Formula  Space group  Theory  Remark  Directionally averaged isotopically pure lattice thermal conductivity κ_lat at 300 K from the Boltzmann transport equation with r²SCAN+U [W m-1 K-1]
LiMn₂O(PO₄)₂  Pnma  r2SCAN+U  without scattering by spins  2.70